When the gas-phase dissociation TaF5(PH3)⁺ (in loosely held pieces) → TaF4(PH3) + F⁺ is calculated with ωB97M-V//ωB97X-D3(BJ) (remark: not checked against measurements), the dissociation energy at 0 K is 13.73 eV.

We ran r2SCAN+rVV10 on (cyclopentadienyl)tris(dimethylamido)hafnium adsorbed on a full inhibitor layer of methanesulfonic acid (bound by MeSO3H → CH3SO3* + ½ H2; 5.7 per nm²), less one molecule per cell, on bare Ru(0001) surface (surface cell area 1.57 nm²) and found that its shortest distance from the molecule's H to an inhibitor's H is 2.09 Å, its height of the precursor's Hf above the undisturbed layer's top heavy atom is 3.3 Å and its net Bader charge of the adsorbed molecule is 0.02 e.